Calculated properties

crystal  space group  method  excess enthalpy over a mechanical mixture of Imm2 B$_{4}$AlP$_{3}$As$_{2}$ and Imm2 B$_{4}$AlSb$_{3}$As$_{2}$ [meV per atom]
B4AlSb2PAs2  Imm2  DFT-PBEsol  5.843